DFT results

Crystal  Space group  Theory  Remark  Result
palladium tin phosphide (PdSn₄P₂)  No. 10  r2SCAN+rVV10  metallic, and in good metals electrons carry most of the heat  Pugh's ratio B/G 2.40; longitudinal wave velocity 4.16 km/s; speed of sound (transverse waves) 2.15 km/s; average sound speed v_avg 2.41 km/s; θ_Debye 245 K; minimum lattice contribution to the thermal conductivity 0.55 W m⁻¹ K⁻¹
yttrium zirconium fluoride (YZrF₇)  No. 4  r2SCAN shifted to the HSE06 gap  -  static index of refraction (electronic only) 1.47; clamped-ion dielectric permittivity ε(∞) 2.17; refractive index at 589 nm 1.48; long-wavelength refractive-index anisotropy 0.015; birefringence (λ = 589 nm) 0.015; Abbe coefficient 82